With HSE06, we obtain for P on N's site next to interstitial H in wurtzite GaN (P63mc) (charge 0, spin 1/2, about Cs symmetry, nucleus: Ga with 3 N at 1.93 Å and 1 P at 2.22 Å, 2.51 Å from the atom with the most spin, mean of 2 alike) (remark: this charge is never the stable one; the isotropic part lacks core polarization) a smallest-magnitude principal value of the ⁶⁹Ga hyperfine tensor of 103 MHz, a ⁶⁹Ga principal hyperfine coupling constant (second largest in magnitude) of 103 MHz and a ⁶⁹Ga A-tensor eigenvalue of largest magnitude of 126 MHz.